Relaxed structures from a DFT study of Li on Ga's site next to a vacancy of O in Ga2O3 (C2/m)

They can include metastable forms and reference structures, such as a clean host or a free molecule. Learned potentials proposed many of the starting structures, and made any amorphous part.

A periodic cell (Ga67LiO101, charge -2), relaxed in HSE06:
169
Lattice="-3.3507 -4.5598 -11.2842 -1.3888 -12.1593 5.641 -10.8679 6.0797 -5.6454" pbc="T T T"
Ga -13.529 -1.518 -15.264
Ga -13.517 1.524 -15.269
O -13.063 -4.561 -13.498
O -13.066 -1.521 -13.492
O -13.07 1.515 -13.496
Ga -10.179 -2.987 -12.945
Ga -10.167 0.12 -12.94
O -9.195 -4.523 -12.673
O -9.213 -1.451 -12.657
Ga -13.407 -6.084 -12.341
Ga -13.414 -3.043 -12.332
Ga -13.411 0 -12.332
O -11.52 -6.079 -11.673
O -5.388 -4.551 -11.655
O -11.526 -3.029 -11.654
O -11.52 0.013 -11.652
O -13.574 -7.6 -10.946
O -7.436 -6.073 -10.93
O -13.572 -4.562 -10.931
O -7.446 -3.037 -10.916
O -13.575 -1.522 -10.921
Ga -11.675 1.523 -10.256
Ga -11.682 -10.618 -10.225
Ga -11.68 -7.601 -10.249
Ga -5.555 -6.074 -10.231
Ga -11.683 -4.582 -10.228
Ga -5.546 -3.024 -10.248
Ga -11.685 -1.532 -10.238
O -9.774 -4.569 -9.956
O -9.769 -7.602 -9.906
O -3.634 -6.074 -9.928
O -9.776 -1.536 -9.912
O -9.779 1.501 -9.896
Ga -8.768 -9.121 -9.594
Ga -8.77 -6.081 -9.597
Ga -8.791 -3.061 -9.615
Ga -8.784 -0.015 -9.624
O -12.019 -12.138 -9.075
O -12.026 -9.109 -9.097
O -5.856 -7.596 -9.08
O -12.026 -6.091 -9.098
O -5.858 -4.541 -9.093
O -12.018 -3.062 -9.08
O -5.878 -1.513 -9.08
O -12.022 -0.012 -9.086
O -12.014 3.038 -9.078
O -8.238 -9.163 -7.891
O -8.238 -6.039 -7.895
O -8.36 -12.132 -7.833
O -8.358 -3.069 -7.84
O -8.347 -0.026 -7.842
Ga -5.449 -10.64 -7.306
Ga -11.496 -8.838 -7.3
Ga -5.463 -7.6 -7.28
Ga -11.494 -6.361 -7.302
Ga -5.438 -4.558 -7.307
Ga -11.549 -3.159 -7.305
Ga -5.422 -1.518 -7.305
Ga -11.562 -0.053 -7.314
Ga -11.559 3.014 -7.308
O -4.448 -12.163 -7.029
O -10.609 -10.488 -7.026
O -4.445 -9.126 -7.033
O -4.443 -6.077 -7.032
O -10.605 -4.711 -7.031
O -4.435 -3.039 -7.021
O -10.596 -1.589 -7.019
O -10.587 1.483 -7.011
O -10.579 4.544 -7.022
Ga -8.686 -13.639 -6.677
Ga -8.679 -10.534 -6.704
Li -8.394 -7.598 -6.75
Ga -8.673 -4.665 -6.709
Ga -2.519 -3.043 -6.688
Ga -8.677 -1.56 -6.687
Ga -8.671 1.504 -6.694
O -6.777 -13.682 -6.011
O -6.758 -10.668 -5.998
O -12.917 -9.122 -5.996
O -12.914 -6.08 -5.995
O -6.754 -4.53 -6.004
O -6.772 -1.513 -6.015
O -6.779 1.519 -6.011
O -6.658 -7.599 -5.902
O -8.835 -12.183 -5.269
O -2.708 -4.565 -5.277
O -8.829 -3.018 -5.28
O -2.71 -1.518 -5.276
O -8.831 0 -5.279
O -8.832 3.038 -5.275
O -8.804 -9.221 -5.233
O -8.801 -5.98 -5.239
Ga -6.944 -12.137 -4.605
Ga -6.963 -9.091 -4.618
Ga -13.064 -7.607 -4.617
Ga -6.961 -6.103 -4.621
Ga -6.942 -3.053 -4.612
Ga -6.941 0.005 -4.604
Ga -6.945 3.058 -4.59
O -11.126 -7.608 -4.354
O -5.018 -15.193 -4.28
O -5.019 -12.164 -4.272
O -11.166 -4.559 -4.26
O -5.024 -3.025 -4.268
O -11.155 -1.524 -4.278
O -5.03 0.016 -4.268
O -11.155 1.519 -4.283
O -5.027 -9.127 -4.241
O -5.028 -6.065 -4.241
Ga -4.027 -13.677 -3.984
Ga -4.042 -10.64 -3.977
Ga -10.148 -9.14 -4.007
Ga -4.062 -7.595 -3.982
Ga -10.145 -6.078 -4.013
Ga -4.046 -4.549 -3.977
Ga -10.165 -3.047 -3.995
Ga -4.042 -1.506 -3.981
Ga -10.174 -0.002 -3.985
O -7.252 -10.642 -3.424
O -7.306 -7.597 -3.405
O -7.25 -4.548 -3.433
O -7.268 -1.513 -3.447
O -7.278 1.534 -3.44
O -3.587 -13.68 -2.208
O -3.594 -10.636 -2.2
O -9.749 -9.132 -2.207
O -3.59 -7.595 -2.202
O -9.743 -6.091 -2.215
O -3.581 -4.544 -2.202
O -9.718 -3.043 -2.218
O -3.592 -1.501 -2.204
O -3.606 1.547 -2.195
Ga -6.809 -10.638 -1.658
Ga -6.822 -7.592 -1.652
Ga -6.809 -4.547 -1.666
Ga -6.818 -1.496 -1.67
O -5.824 -12.159 -1.359
O -5.829 -6.072 -1.365
O -11.969 -4.565 -1.377
O -5.832 -3.018 -1.366
O -5.835 -9.112 -1.347
Ga -10.055 -7.606 -1.056
Ga -10.053 -4.566 -1.064
Ga -3.904 -12.159 -1.044
Ga -3.922 -9.116 -1.044
Ga -3.921 -6.07 -1.045
Ga -3.922 -3.026 -1.038
Ga -3.933 0.018 -1.039
O -2.033 -9.135 -0.366
O -8.174 -7.604 -0.363
O -2.035 -6.091 -0.37
O -8.169 -4.558 -0.388
O -2.031 -3.038 -0.365
O -4.095 -10.631 0.372
O -4.086 -7.6 0.371
O -10.22 -6.08 0.353
O -4.082 -4.555 0.356
Ga -2.194 -10.659 1.031
Ga -2.196 -7.611 1.039
Ga -2.206 -4.559 1.053
O -6.421 -6.074 1.336
O -6.422 -9.104 1.376
Ga -5.433 -10.622 1.667
Ga -5.433 -7.58 1.673
O -2.538 -12.174 2.208
O -2.544 -9.129 2.2
O -2.513 -6.092 2.192
Ga -2.081 -12.17 3.977
Ga -2.087 -9.124 3.974

A periodic cell (Ga67LiO101, charge -1, net moment 1 μB), relaxed in HSE06:
169
Lattice="-3.3507 -4.5598 -11.2842 -1.3888 -12.1593 5.641 -10.8679 6.0797 -5.6454" pbc="T T T"
Ga -13.51 1.517 -15.27
O -13.066 -4.562 -13.494
O -13.061 -1.526 -13.494
O -13.063 1.513 -13.493
Ga -10.18 0.01 -12.953
Ga -10.184 -3.035 -12.945
O -9.191 -4.552 -12.656
O -9.202 -1.517 -12.652
Ga -13.413 -6.077 -12.322
Ga -13.422 -3.042 -12.334
Ga -13.413 -0.008 -12.335
O -11.522 -6.078 -11.65
O -11.523 -0.011 -11.651
O -5.381 -4.557 -11.649
O -11.527 -3.044 -11.649
O -13.566 -7.604 -10.926
O -7.436 -6.08 -10.948
O -13.582 -4.559 -10.927
O -7.446 -3.051 -10.906
O -13.579 -1.524 -10.927
Ga -11.673 -10.637 -10.247
Ga -11.671 -7.601 -10.228
Ga -5.55 -6.081 -10.247
Ga -11.69 -4.567 -10.24
Ga -5.55 -3.037 -10.242
Ga -11.684 -1.524 -10.246
Ga -11.68 1.517 -10.246
O -9.755 -7.598 -9.925
O -3.637 -6.076 -9.915
O -9.775 -4.58 -9.915
O -9.772 -1.541 -9.895
O -9.786 1.5 -9.9
Ga -8.764 -9.124 -9.578
Ga -8.745 -6.09 -9.573
Ga -8.785 -3.067 -9.6
Ga -8.782 -0.013 -9.635
O -12.029 -12.159 -9.088
O -12.034 -9.129 -9.095
O -5.899 -7.581 -9.073
O -12.049 -6.072 -9.09
O -5.901 -4.564 -9.084
O -12.03 -3.043 -9.086
O -5.886 -1.527 -9.071
O -12.032 -0.007 -9.086
O -12.018 3.041 -9.085
O -8.211 -9.215 -7.885
O -8.326 0.007 -7.853
O -8.328 -12.18 -7.841
O -8.354 -3.05 -7.811
Ga -5.442 -13.681 -7.302
Ga -5.453 -10.642 -7.31
Ga -11.532 -9.091 -7.315
Ga -5.477 -7.61 -7.277
Ga -11.551 -6.114 -7.315
Ga -5.419 -4.559 -7.316
Ga -11.568 -3.044 -7.318
Ga -5.426 -1.521 -7.3
Ga -11.574 -0.003 -7.313
Ga -11.563 3.037 -7.31
O -10.575 -7.591 -7.069
O -10.559 -4.568 -7.056
O -4.448 -12.163 -7.026
O -10.583 -10.64 -7.025
O -4.455 -9.125 -7.033
O -4.448 -6.086 -7.029
O -4.436 -3.041 -7.015
O -10.581 -1.522 -7.016
O -10.582 1.513 -7.015
O -10.578 4.558 -7.016
Ga -8.675 -13.672 -6.674
Ga -8.653 -10.598 -6.708
Ga -2.519 -3.043 -6.688
Ga -8.666 -1.484 -6.689
Ga -8.668 1.53 -6.692
Li -8.717 -7.802 -6.575
Ga -8.731 -4.442 -6.503
O -6.797 -4.553 -6.063
O -6.773 -13.699 -6
O -6.752 -10.683 -5.991
O -12.899 -9.126 -6.01
O -6.733 -7.583 -5.951
O -12.903 -6.065 -6.009
O -6.775 -1.518 -6.003
O -6.775 1.518 -6.005
O -8.827 -12.203 -5.273
O -8.824 -5.946 -5.305
O -2.7 -4.561 -5.281
O -2.687 -1.516 -5.28
O -8.831 0.008 -5.279
O -8.832 3.036 -5.28
O -8.813 -9.264 -5.225
O -8.836 -2.977 -5.231
Ga -6.96 -6.112 -4.657
Ga -6.942 -12.152 -4.595
Ga -6.972 -9.102 -4.63
Ga -13.045 -7.605 -4.61
Ga -6.915 -3.021 -4.572
Ga -6.934 0.011 -4.594
Ga -6.943 3.046 -4.6
O -5.023 -15.204 -4.265
O -5.022 -12.173 -4.265
O -5.041 -9.12 -4.258
O -11.136 -7.608 -4.278
O -5.033 -6.067 -4.268
O -11.157 -4.554 -4.289
O -5.012 -3.029 -4.285
O -11.162 -1.512 -4.279
O -5.022 0.007 -4.266
O -11.165 1.526 -4.278
Ga -4.031 -13.685 -3.978
Ga -4.06 -10.638 -3.979
Ga -10.155 -9.145 -3.998
Ga -4.063 -7.596 -3.986
Ga -10.148 -6.08 -4.019
Ga -4.04 -4.559 -3.98
Ga -4.023 -1.509 -3.982
Ga -10.179 0.008 -3.982
Ga -10.174 3.041 -3.982
Ga -10.202 -3.03 -3.949
O -7.249 -4.552 -3.463
O -7.248 -10.649 -3.425
O -7.326 -7.59 -3.434
O -7.267 -1.504 -3.431
O -7.282 1.524 -3.438
O -3.579 -13.681 -2.202
O -3.597 -10.636 -2.202
O -9.731 -9.123 -2.206
O -3.592 -7.595 -2.209
O -9.723 -6.074 -2.227
O -3.581 -4.553 -2.208
O -9.71 -3.036 -2.197
O -3.579 -1.517 -2.208
O -3.591 1.521 -2.194
Ga -6.813 -10.64 -1.66
Ga -6.833 -7.597 -1.677
Ga -6.822 -4.562 -1.68
Ga -6.822 -1.515 -1.65
O -5.83 -12.163 -1.354
O -5.842 -9.111 -1.361
O -5.837 -6.081 -1.384
O -11.962 -4.559 -1.381
O -5.837 -3.038 -1.39
Ga -10.052 -7.596 -1.068
Ga -3.916 -12.158 -1.045
Ga -3.932 -9.112 -1.048
Ga -3.931 -6.073 -1.045
Ga -10.049 -4.564 -1.05
Ga -3.928 -3.039 -1.041
Ga -3.928 -0.001 -1.04
O -2.035 -9.12 -0.372
O -8.173 -7.602 -0.374
O -2.043 -6.083 -0.371
O -8.164 -4.56 -0.382
O -2.031 -3.039 -0.362
O -10.217 -6.082 0.347
O -4.09 -10.632 0.369
O -4.091 -7.602 0.366
O -4.09 -4.558 0.353
Ga -2.202 -10.644 1.041
Ga -2.206 -7.599 1.038
Ga -2.218 -4.554 1.057
O -6.422 -6.079 1.344
O -6.422 -9.114 1.374
Ga -5.43 -10.628 1.67
Ga -5.435 -7.588 1.673
O -2.533 -12.165 2.2
O -2.531 -9.123 2.201
O -2.516 -6.089 2.191
Ga -2.08 -12.16 3.975

A periodic cell (Ga67LiO101, charge +1, net moment 1 μB), relaxed in HSE06:
169
Lattice="-3.3507 -4.5598 -11.2842 -1.3888 -12.1593 5.641 -10.8679 6.0797 -5.6454" pbc="T T T"
Ga -13.538 -1.502 -15.257
Ga -13.548 1.53 -15.272
O -13.052 -4.549 -13.477
O -13.085 -1.513 -13.484
O -13.083 1.526 -13.496
Ga -10.195 -3.037 -12.909
Ga -10.185 0.006 -12.916
O -9.202 -4.556 -12.681
O -9.232 -1.518 -12.453
Ga -13.393 -6.079 -12.322
Ga -13.426 -3.038 -12.322
Ga -13.433 0.016 -12.345
O -11.524 -6.098 -11.667
O -5.358 -4.607 -11.657
O -11.547 -3.011 -11.637
O -11.547 0.007 -11.643
O -7.348 -3.043 -11.056
O -13.574 -7.609 -10.936
O -7.455 -6.089 -10.922
O -13.556 -4.556 -10.923
Ga -5.597 -3.047 -10.264
Ga -11.783 -1.518 -10.265
Ga -11.681 -10.634 -10.223
Ga -11.668 -7.596 -10.243
Ga -5.579 -6.074 -10.247
Ga -11.647 -4.566 -10.218
Ga -11.676 1.519 -10.245
Li -8.876 -3.111 -10.14
O -9.778 -1.484 -9.987
O -9.764 -7.588 -9.899
O -3.663 -6.073 -9.902
O -9.826 -4.561 -9.865
O -9.754 1.506 -9.888
Ga -8.788 -9.11 -9.637
Ga -8.814 -6.014 -9.619
Ga -8.706 0.025 -9.601
O -12.005 -12.16 -9.05
O -12.018 -9.116 -9.079
O -5.913 -7.597 -9.078
O -12.074 -6.098 -9.079
O -5.943 -4.55 -9.082
O -12.057 -3.013 -9.085
O -5.931 -1.528 -9.086
O -12.017 -0.008 -9.087
O -12.022 3.027 -9.079
O -8.315 -9.158 -7.861
O -8.36 -12.192 -7.844
O -8.347 -6.087 -7.812
O -8.34 -0.013 -7.811
Ga -5.441 -10.642 -7.309
Ga -11.567 -9.12 -7.305
Ga -5.452 -7.598 -7.306
Ga -11.565 -6.093 -7.329
Ga -5.449 -4.558 -7.328
Ga -11.558 -3.048 -7.335
Ga -5.43 -1.519 -7.33
Ga -11.557 -0.003 -7.321
Ga -11.572 3.034 -7.302
O -10.488 -1.541 -7.162
O -4.422 -12.148 -7.045
O -10.582 -10.639 -6.997
O -4.462 -9.118 -7.018
O -10.57 -7.604 -7.006
O -4.477 -6.072 -7.008
O -10.543 -4.558 -7.048
O -4.465 -3.042 -7.008
O -10.567 1.512 -7.01
O -10.565 4.545 -7.023
Ga -8.618 -13.732 -6.69
Ga -8.668 -10.672 -6.691
Ga -8.657 -7.669 -6.712
Ga -2.546 -3.04 -6.687
Ga -8.662 1.582 -6.686
Ga -8.746 -4.762 -6.496
Ga -8.731 -1.341 -6.473
O -6.853 -4.504 -6.079
O -6.841 -1.575 -6.082
O -6.729 -13.636 -6.024
O -6.777 -10.643 -6.011
O -12.907 -9.126 -6.006
O -6.79 -7.594 -5.995
O -12.893 -6.077 -6.021
O -12.881 -3.032 -6.033
O -6.789 1.507 -5.993
O -8.875 -3.038 -5.409
O -8.81 -12.155 -5.274
O -8.827 -9.131 -5.283
O -2.754 -7.587 -5.284
O -2.708 -4.558 -5.279
O -2.697 -1.516 -5.28
O -8.832 3.047 -5.267
O -8.841 -6.135 -5.195
O -8.839 0.058 -5.204
Ga -6.92 -12.175 -4.611
Ga -6.947 -9.149 -4.59
Ga -13.077 -7.61 -4.601
Ga -6.914 -3.041 -4.643
Ga -6.942 3.063 -4.582
Ga -6.942 -6.127 -4.543
Ga -6.924 0.05 -4.537
O -11.123 -1.509 -4.357
O -5.059 -15.195 -4.277
O -5.021 -12.16 -4.268
O -5.042 -9.135 -4.27
O -11.169 -7.618 -4.268
O -5.05 -6.067 -4.279
O -11.136 -4.567 -4.313
O -5.028 -3.036 -4.293
O -5.033 -0.005 -4.306
O -11.176 1.54 -4.273
Ga -4.046 -13.69 -3.988
Ga -4.027 -10.644 -3.986
Ga -10.167 -9.123 -3.983
Ga -4.085 -7.602 -3.976
Ga -4.041 -4.555 -3.98
Ga -10.182 -3.039 -3.994
Ga -4.037 -1.518 -3.98
Ga -10.219 -6.102 -3.922
Ga -10.223 0.028 -3.928
O -7.295 -4.549 -3.477
O -7.284 -1.524 -3.479
O -7.299 -10.662 -3.433
O -7.277 -7.632 -3.414
O -7.266 1.557 -3.405
O -3.567 1.518 -2.276
O -3.598 -13.688 -2.208
O -3.583 -10.638 -2.211
O -9.695 -9.102 -2.207
O -3.609 -7.595 -2.211
O -9.701 -6.078 -2.181
O -3.594 -4.555 -2.208
O -9.706 -3.037 -2.234
O -3.597 -1.512 -2.208
Ga -6.83 -10.648 -1.662
Ga -6.843 -4.557 -1.683
Ga -6.832 -1.522 -1.678
Ga -6.826 -7.61 -1.635
O -5.842 -12.165 -1.371
O -5.843 -9.133 -1.357
O -5.852 -6.076 -1.393
O -11.949 -4.568 -1.397
O -5.849 -3.043 -1.399
Ga -3.917 -12.161 -1.063
Ga -3.922 -9.121 -1.059
Ga -3.935 -6.074 -1.053
Ga -3.913 0.027 -1.05
Ga -10.057 -7.587 -1.024
Ga -10.05 -4.549 -1.036
Ga -3.94 -3.025 -1.043
O -2.022 -6.101 -0.384
O -8.167 -4.56 -0.369
O -2.046 -3.055 -0.365
O -8.17 -7.602 -0.342
O -4.074 -10.636 0.34
O -4.088 -7.605 0.357
O -10.22 -6.083 0.378
O -4.091 -4.576 0.353
Ga -2.197 -10.646 1.033
Ga -2.199 -7.599 1.023
Ga -2.217 -4.549 1.043
O -6.429 -9.117 1.378
O -6.417 -6.08 1.365
Ga -5.428 -10.637 1.616
Ga -5.431 -7.599 1.658
O -2.512 -12.162 2.194
O -2.494 -9.117 2.182
O -2.519 -6.088 2.19
Ga -2.075 -12.171 3.977
Ga -2.054 -9.117 3.965

A periodic cell (Ga67LiO101, charge +2, net moment 2 μB), relaxed in HSE06:
169
Lattice="-3.3507 -4.5598 -11.2842 -1.3888 -12.1593 5.641 -10.8679 6.0797 -5.6454" pbc="T T T"
Ga -13.513 1.529 -15.277
O -13.055 -4.573 -13.455
O -13.058 -1.491 -13.522
O -13.041 1.545 -13.506
Ga -10.131 -3.019 -13.012
Ga -10.177 0.002 -12.959
O -9.181 -1.505 -12.664
O -9.226 -4.552 -12.576
Ga -13.407 -2.99 -12.396
Ga -13.382 0.029 -12.351
Ga -13.445 -6.084 -12.3
O -11.505 -2.99 -11.729
O -11.513 0.01 -11.654
O -5.408 -4.559 -11.625
O -11.475 -6.089 -11.531
O -13.511 -7.556 -10.871
O -7.472 -6.08 -10.894
O -7.469 -3.057 -10.9
O -13.547 -1.537 -10.936
O -13.502 -4.629 -10.849
Ga -11.617 -7.785 -10.47
Ga -11.62 -4.377 -10.458
Ga -11.688 -10.702 -10.254
Ga -5.555 -6.076 -10.227
Ga -5.566 -3.041 -10.222
Ga -11.687 -1.447 -10.238
Ga -11.676 1.555 -10.243
O -3.637 -6.065 -9.927
O -9.784 -1.525 -9.92
O -9.765 1.517 -9.939
O -9.861 -7.582 -9.773
O -9.865 -4.583 -9.767
Ga -8.791 -9.121 -9.616
Ga -8.791 -6.082 -9.605
Ga -8.8 -3.04 -9.608
Ga -8.784 -0.005 -9.631
O -12.046 -12.175 -9.09
O -12.011 -9.105 -9.129
O -5.884 -7.596 -9.071
O -5.899 -4.562 -9.068
O -12.004 -3.048 -9.117
O -5.897 -1.519 -9.075
O -12.03 0.035 -9.074
O -11.981 3.079 -9.092
O -8.322 -12.15 -7.857
O -8.341 -0.01 -7.854
O -8.331 -9.106 -7.849
O -8.364 -6.08 -7.831
O -8.347 -3.051 -7.837
Ga -5.452 -13.68 -7.302
Ga -5.442 -10.641 -7.303
Ga -11.635 -9.152 -7.34
Ga -5.388 -7.597 -7.311
Ga -5.395 -4.555 -7.311
Ga -11.641 -2.993 -7.327
Ga -5.429 -1.509 -7.3
Ga -11.566 0.022 -7.296
Ga -11.57 3.052 -7.306
O -4.459 -12.163 -6.996
O -10.588 -10.629 -7.05
O -4.429 -9.133 -7.006
O -4.415 -6.074 -7.016
O -4.436 -3.027 -7.024
O -10.598 -1.516 -7.029
O -10.579 1.536 -7.012
O -10.57 4.563 -7.025
O -10.569 -7.636 -6.944
Li -11.547 -6.077 -6.859
O -10.574 -4.513 -6.932
Ga -8.665 -13.667 -6.692
Ga -8.668 -10.64 -6.693
Ga -8.564 -7.61 -6.663
Ga -8.569 -4.554 -6.658
Ga -2.541 -3.019 -6.684
Ga -8.681 -1.516 -6.683
Ga -8.668 1.52 -6.714
O -6.792 -13.691 -6.006
O -6.776 -10.64 -6.007
O -12.918 -9.118 -6.023
O -6.724 -7.6 -6.009
O -6.731 -4.562 -6.008
O -6.775 -1.52 -6.002
O -6.785 1.518 -6.027
O -13.012 -6.069 -5.888
O -8.833 -12.157 -5.289
O -8.798 -9.12 -5.294
O -8.779 -6.083 -5.304
O -2.69 -4.555 -5.282
O -8.803 -3.039 -5.275
O -2.744 -1.554 -5.266
O -8.834 -0.01 -5.28
O -8.828 3.042 -5.311
Ga -6.942 -12.164 -4.597
Ga -6.915 -9.14 -4.587
Ga -13.115 -7.548 -4.61
Ga -6.889 -6.092 -4.597
Ga -6.924 -3.031 -4.595
Ga -6.95 -0.009 -4.615
Ga -6.95 3.028 -4.625
O -11.105 -7.599 -4.507
O -11.099 -4.554 -4.471
O -5.028 -15.195 -4.285
O -5.024 -12.162 -4.278
O -5.005 -9.127 -4.278
O -4.996 -6.086 -4.265
O -11.148 -1.516 -4.262
O -11.15 1.52 -4.253
O -5.037 -3.05 -4.24
O -5.054 0.003 -4.246
Ga -4.05 -13.683 -3.965
Ga -4.042 -10.646 -3.957
Ga -10.161 -9.129 -4.023
Ga -4.015 -7.61 -3.978
Ga -10.143 -6.084 -4.046
Ga -4.019 -4.558 -3.979
Ga -10.155 -3.027 -3.987
Ga -4.064 -1.518 -3.967
Ga -10.16 0.002 -3.965
Ga -10.169 3.052 -4.015
O -7.267 -7.605 -3.452
O -7.276 -4.57 -3.463
O -7.298 1.514 -3.466
O -7.275 -10.649 -3.438
O -7.289 -1.523 -3.414
O -9.757 -6.1 -2.268
O -3.537 -13.664 -2.212
O -3.54 -10.643 -2.202
O -9.733 -9.113 -2.248
O -3.552 -7.611 -2.205
O -3.598 -4.553 -2.193
O -9.73 -3.045 -2.193
O -3.633 -1.516 -2.181
O -3.625 1.521 -2.195
Ga -6.814 -10.651 -1.664
Ga -6.818 -7.614 -1.677
Ga -6.765 -4.589 -1.723
Ga -6.811 -1.522 -1.656
O -5.815 -12.16 -1.37
O -5.833 -9.126 -1.388
O -5.816 -6.104 -1.382
O -11.962 -4.551 -1.373
O -5.868 -3.05 -1.293
Ga -10.06 -7.618 -1.075
Ga -10.076 -4.605 -1.107
Ga -3.897 -12.154 -1.031
Ga -3.936 -9.123 -1.035
Ga -3.909 -6.091 -1.047
Ga -3.927 -3.042 -1.03
Ga -3.936 0.008 -1.032
O -8.159 -4.619 -0.458
O -2.052 -9.105 -0.362
O -8.175 -7.6 -0.391
O -2.04 -6.062 -0.352
O -2.044 -3.027 -0.357
O -10.21 -6.063 0.332
O -4.135 -10.589 0.375
O -4.088 -7.587 0.366
O -4.107 -4.537 0.379
Ga -2.246 -10.668 1.037
Ga -2.199 -7.601 1.053
Ga -2.2 -4.559 1.055
O -6.444 -9.102 1.371
O -6.434 -6.071 1.357
Ga -5.461 -10.627 1.664
Ga -5.435 -7.593 1.653
O -2.502 -9.137 2.198
O -2.539 -6.079 2.209
O -2.522 -12.15 2.263
Ga -2.091 -12.158 4.026

A periodic cell (Ga67LiO101, charge +1, net moment 1 μB), relaxed in HSE06:
169
Lattice="-3.3507 -4.5598 -11.2842 -1.3888 -12.1593 5.641 -10.8679 6.0797 -5.6454" pbc="T T T"
Ga -13.519 1.529 -15.275
O -13.054 -4.571 -13.459
O -13.072 -1.487 -13.523
O -13.05 1.542 -13.503
Ga -10.131 -3.017 -13.015
Ga -10.183 0.003 -12.953
O -9.181 -1.502 -12.669
O -9.214 -4.552 -12.624
Ga -13.407 -2.992 -12.394
Ga -13.436 -6.079 -12.294
Ga -13.402 0.029 -12.347
O -11.509 -2.985 -11.741
O -11.522 0.012 -11.653
O -5.408 -4.563 -11.631
O -11.475 -6.082 -11.527
O -13.509 -7.545 -10.854
O -7.469 -6.087 -10.904
O -13.497 -4.615 -10.857
O -7.457 -3.042 -10.915
O -13.56 -1.525 -10.942
Ga -11.619 -7.778 -10.464
Ga -11.604 -4.357 -10.441
Ga -11.688 -10.701 -10.25
Ga -5.56 -6.078 -10.232
Ga -5.565 -3.038 -10.228
Ga -11.693 -1.451 -10.224
Ga -11.682 1.553 -10.245
O -3.639 -6.066 -9.934
O -9.807 -4.562 -9.888
O -9.78 -1.515 -9.931
O -9.768 1.52 -9.939
O -9.862 -7.578 -9.774
Ga -8.793 -9.116 -9.616
Ga -8.792 -6.071 -9.601
Ga -8.785 -3.026 -9.608
Ga -8.783 0 -9.631
O -12.043 -12.177 -9.088
O -12.01 -9.106 -9.125
O -5.873 -7.604 -9.08
O -5.899 -4.561 -9.08
O -12.002 -3.032 -9.124
O -5.884 -1.511 -9.083
O -12.035 0.038 -9.075
O -11.99 3.073 -9.093
O -8.328 -12.146 -7.857
O -8.294 -6.106 -7.851
O -8.276 -3.021 -7.858
O -8.332 -0.004 -7.857
O -8.333 -9.111 -7.849
Ga -5.441 -10.644 -7.311
Ga -11.644 -9.145 -7.335
Ga -5.397 -7.597 -7.315
Ga -5.455 -4.555 -7.305
Ga -11.536 -3.105 -7.318
Ga -5.436 -1.509 -7.303
Ga -11.562 -0.009 -7.299
Ga -11.568 3.04 -7.31
O -10.525 -4.558 -7.071
O -4.453 -12.163 -6.998
O -10.596 -10.626 -7.048
O -4.432 -9.132 -7.012
O -10.572 -7.635 -6.95
O -4.44 -6.064 -7.021
O -4.461 -3.039 -7.023
O -10.586 -1.531 -7.038
O -10.582 1.52 -7.017
O -10.57 4.557 -7.03
Li -11.477 -6.008 -6.803
Ga -8.661 -13.669 -6.695
Ga -8.674 -10.638 -6.692
Ga -8.567 -7.601 -6.671
Ga -8.703 -4.553 -6.718
Ga -2.562 -3.024 -6.68
Ga -8.682 -1.524 -6.693
Ga -8.668 1.514 -6.713
O -6.785 -13.683 -6.011
O -6.774 -10.641 -6.012
O -12.929 -9.124 -6.021
O -6.728 -7.612 -6.007
O -6.793 -4.563 -6.014
O -6.776 -1.51 -6
O -6.779 1.523 -6.03
O -13.001 -6.077 -5.881
O -8.831 -12.153 -5.29
O -8.803 -9.126 -5.294
O -8.803 -6.109 -5.299
O -2.705 -4.556 -5.28
O -8.825 -3.021 -5.269
O -2.753 -1.563 -5.267
O -8.832 0 -5.283
O -8.829 3.043 -5.31
Ga -6.936 -12.159 -4.604
Ga -6.917 -9.135 -4.591
Ga -13.12 -7.547 -4.605
Ga -6.923 -6.081 -4.614
Ga -6.957 -3.041 -4.615
Ga -6.949 -0.011 -4.616
Ga -6.942 3.027 -4.628
O -11.118 -7.602 -4.483
O -5.029 -15.193 -4.279
O -5.017 -12.157 -4.283
O -5.005 -9.127 -4.283
O -5.02 -6.081 -4.273
O -11.148 -4.563 -4.255
O -11.15 -1.516 -4.253
O -5.05 0.008 -4.255
O -11.147 1.516 -4.259
O -5.06 -3.051 -4.246
Ga -4.051 -13.68 -3.961
Ga -4.033 -10.641 -3.963
Ga -10.165 -9.125 -4.02
Ga -4.03 -7.601 -3.985
Ga -10.156 -6.082 -4.028
Ga -4.041 -4.557 -3.982
Ga -10.167 -3.038 -3.974
Ga -4.077 -1.523 -3.971
Ga -10.157 -0.003 -3.969
Ga -10.173 3.051 -4.017
O -7.265 -7.606 -3.452
O -7.298 -4.57 -3.459
O -7.298 1.519 -3.471
O -7.267 -10.645 -3.44
O -7.293 -1.523 -3.418
O -3.55 -13.671 -2.205
O -3.538 -10.649 -2.209
O -9.733 -9.119 -2.245
O -3.568 -7.602 -2.213
O -9.733 -6.117 -2.248
O -3.612 -4.551 -2.197
O -9.715 -3.036 -2.173
O -3.637 -1.522 -2.189
O -3.619 1.522 -2.201
Ga -6.802 -10.649 -1.665
Ga -6.812 -7.618 -1.679
Ga -6.776 -4.588 -1.724
Ga -6.817 -1.52 -1.659
O -5.811 -12.164 -1.373
O -5.819 -9.126 -1.389
O -5.823 -6.1 -1.379
O -11.966 -4.555 -1.346
O -5.876 -3.05 -1.295
Ga -10.057 -7.623 -1.07
Ga -3.914 -6.091 -1.05
Ga -10.075 -4.61 -1.116
Ga -3.885 -12.152 -1.027
Ga -3.903 -9.125 -1.044
Ga -3.932 -3.041 -1.03
Ga -3.935 0.007 -1.039
O -2.026 -9.11 -0.369
O -8.167 -7.607 -0.385
O -2.041 -6.063 -0.36
O -8.161 -4.618 -0.448
O -2.043 -3.034 -0.364
O -10.21 -6.066 0.341
O -4.124 -10.592 0.366
O -4.085 -7.585 0.358
O -4.109 -4.538 0.378
Ga -2.218 -10.666 1.043
Ga -2.192 -7.614 1.036
Ga -2.197 -4.566 1.047
O -6.434 -9.104 1.371
O -6.432 -6.071 1.358
Ga -5.427 -7.593 1.65
Ga -5.445 -10.628 1.657
O -2.534 -9.127 2.201
O -2.537 -6.084 2.201
O -2.564 -12.157 2.269
Ga -2.092 -12.161 4.018
Ga -2.094 -9.122 3.974
